Mn diffusion along the coincidence interface of Rh(111) with Al-terminated α-Al2O3(0001), matched at 3:1 surface cells, rotated by 30°, Al2O3 strained by -2.2% and -2.2% by PBEsol (remark: the same calculation in r2SCAN missed its lab check; an idealized interface; the cell's two interfaces act on each other across the thin layer) => energy of substitutional Mn relative to the lowest-energy Mn configuration there 0.00 eV, energy of the Mn–vacancy pair on the Rh lattice sites above the Mn ground-state configuration there 1.18 eV, energy penalty for Mn as an interstitial or interstitialcy relative to its most stable state there 1.28 eV